DFT results

Calculations on a (210) slab of perovskite-type ScRh<sub>3</sub>B with r2SCAN+rVV10 yield a work function φ of 4.20 eV.